Computed values

| Formula | Symmetry | Theory | Result |
|---|---|---|---|
| monoclinic Ni5Co2Ag4 | Cm | HSE06 | density of states within about 0.4 eV of the Fermi energy 0.266 states/eV per atom; spin polarization near EF -19.07 %; maximum spin magnetic moment on a single atom 2.091 Bohr magnetons |
| orthorhombic Ni6Al5Sn | Cmmm | HSE06 | formation energy -0.6 eV atom⁻¹ |